Simulation summary

## Co4Al3Ga5 in P-43m
LDA (VWN) results
remark: doubtful: it includes the strain energy of another functional's geometry
energy of mixing from CoAl2 and CoGa2 in the Fm-3m structure: -12.45 meV/atom